Calculated properties

According to r2SCAN, an yttrium atom occupying a calcium lattice site (Y_Ca) in BaCaW2O8 (I-4) (1 in 4) has a unit-cell parameter a of 5.443 Å, a unit cell dimension c of 11.97 Å, a mean distance between the dopant and its 8 nearest neighbours of 2.434 Å and a per-atom volume change ΔV/V0 of -1.194 %.
At the PBE+D3 level, a 2D form of Ga2TeSe (P3m1) (3 layers) (remark: doubtful) shows an electron affinity χ of 4.81 eV.
According to GFN1-xTB (tight binding), luzonite-type InGa3P4 (P-43m) has a transverse acoustic velocity vT in polycrystalline form of 2.958 km s⁻¹ and a Debye temperature from elastic wave velocities of 344.8 K.
At the PET-OMAD-S (machine-learned potential) level, CdHg3Te4 (P-43m) shows a Debye temperature from elastic wave velocities of 118.7 K.
At the PBEsol level, YLu2ScO6 (R3) shows a bulk modulus B of 133 GPa.
According to SevenNet-0 (machine-learned potential), IrPtSi2 (P21/m) has a frequency of the lowest Γ-point optical mode (negative values denote imaginary frequencies) of 29.25 cm⁻¹.
According to r2SCAN, a Cu2GeSe3(010) slab (Cc) (17.6 Å film) (remark: doubtful: it includes the strain energy of another functional's geometry) has a surface formation energy of 0.42 J m⁻².
At the WC level, AgAl (Pm) (under +1.5% of biaxial strain in the (001) plane) (remark: doubtful: the k-mesh, or the interpolation on it, may be too coarse) shows an electronic density of states near the Fermi level (within about 0.4 eV) of 0.316 states/eV per atom.
According to r2SCAN+rVV10, Al3Ni (Pm-3m) has an electronic density of states near the Fermi level (within about 0.2 eV) of 0.474 states/eV per atom and an avg. Fermi velocity vF of 7.037 10⁵ m/s.
At the LDA level, rock-salt MgSe (Fm-3m) shows a Poisson's ratio (Hill) of 0.222, an aggregate compressional wave velocity VP of 5.508 km s⁻¹, a transverse acoustic velocity vT in polycrystalline form of 3.292 km s⁻¹ and a Debye temperature from elastic wave velocities of 402.3 K.
At the PBEsol level, a neutral niobium monovacancy (V_Nb) in Nb2CN (R-3m) (28-atom cell) shows a mean radial displacement of the defect's first coordination shell (positive outward) of 0.041 Å and a largest displacement of a host atom of 0.144 Å.
According to HSE06@PBE, a SnGeO4(110) slab (I41md) (9.2 Å film) has an electron affinity χ of 6.06 eV.
At the PBE level, Cl substituting for F (next to 2 Co and 1 Mn) in MnCoF4 (Cmm2) (1 in 16) shows a unit-cell parameter a of 6.814 Å, a b-axis length of 7.063 Å, a unit cell dimension c of 3.301 Å, a mean distance between the dopant and its 3 nearest neighbours of 2.312 Å and a per-atom volume change ΔV/V0 of 3.880 %.
According to r2SCAN, MgCrO4 (Cmcm) (remark: doubtful: it includes the strain energy of another functional's geometry) has a formation energy from the elements of -2.22 eV per atom. Experimentally, MgCrO4 (phase not stated) has a formation enthalpy of -321.1 kcal/mol, or -2.321 eV/atom (298 K).
According to PBE, the (11-20) surface of NbMoN2 (P-6m2) (5.8 Å film) has an electronic density of states near the Fermi level (within about 0.2 eV) of 0.636 states/eV per atom.
At the PBEsol+D3(BJ) level, a neutral phosphorus-on-gallium antisite (P_Ga) in GaBP2 (R3m) (28-atom cell, from the pure elements) (remark: doubtful: it includes the strain energy of another functional's geometry) shows an energy of formation of 1.19 eV.
At the AM05 level, a PtNiGeSi(100) slab (P21) (4.9 Å film) (remark: doubtful: it includes the strain energy of another functional's geometry) shows a surface formation energy of 0.94 J m⁻².
According to AM05, LuBiV2O8 (I-4) (remark: doubtful: it includes the strain energy of another functional's geometry) has a BiVO4–LuVO4 mixing energy (I41/a endmembers as reference) of 8.772 meV per atom.
According to PBEsol, a (11-20)-oriented film of Ca2N (about 9 Å thick, with Ba for the outermost Ca) has an electronic density of states near the Fermi level (within about 0.2 eV) of 0.358 states/eV per atom.
At the PET-OMAD-S (machine-learned potential) level, a ScZrGa2Ge2(010) slab (Amm2) (5.8 Å film) shows a surface formation energy of 1.36 J m⁻².
At the PBE level, a hexagonal-diamond Ge(10-10) slab (P63/mmc) (10.4 Å film, hydrogen-capped) shows a calculated lowest direct bandgap of 0.733 eV.
According to PET-MAD-S 1.6 (machine-learned potential), an In2CTe(11-20) slab (R3m) (5.9 Å film) has a surface formation energy of 0.67 J m⁻².
At the PET-OMat-S (machine-learned potential) level, Ga4AlAs5 (Cm) shows a Voigt–Reuss–Hill shear modulus of 38.84 GPa, a Hill-averaged Young's modulus of 96.05 GPa, a Poisson's ratio (Hill) of 0.237, an empirical Vickers hardness estimate of 5.864 GPa, an aggregate compressional wave velocity VP of 4.865 km s⁻¹ and a transverse acoustic velocity vT in polycrystalline form of 2.858 km s⁻¹.
At the PBE level, a neutral Sb-on-Mg antisite in SrMg2Sb2 (P-3m1) (30-atom cell) shows a mean radial displacement of the defect's first coordination shell (positive outward) of 0.185 Å and a largest displacement of a host atom of 0.206 Å.
According to r2SCAN+D3(BJ), Pt4Tl2Bi3I3 (Cm) has a formation energy from the elements of -0.34 eV per atom.
At the PBEsol level, a CuGa2SiN4(11-20) slab (P-6m2) (8.0 Å film) shows an electronic density of states near the Fermi level (within about 0.2 eV) of 0.224 states/eV per atom.
At the LDA level, a phosphorus atom occupying a selenium lattice site (P_Se) in Mo2SeTe3 (P3m1) (1 in 4) (remark: doubtful: it includes the strain energy of another functional's geometry) shows a ΔE_sub of 0.88 eV.
According to PBE+D3(BJ), a 2D form of Bi3SbTe6 (Pm) (1 layer) has an ionization potential (IP) of 5.20 eV.
According to WC, a phosphorus atom occupying a carbon lattice site (P_C) (site 3 of 4) in Ta5NbC6 (P2/m) (8.33% P) has an electronic density of states near the Fermi level (within about 0.4 eV) of 0.301 states/eV per atom.
At the LDA level, a SnSiO4(110) slab (C2221) (15.8 Å film) shows a calculated lowest direct bandgap of 2.566 eV.
According to PBEsol, AlBN2 (Cm) has a calculated band gap of 4.78 eV.
At the PBEsol level, a neutral Sn vacancy in Sn2Si3Ge5 (Cm) (30-atom cell) shows a mean radial displacement of the defect's first coordination shell (positive outward) of -0.471 Å and a largest displacement of a host atom of 0.638 Å.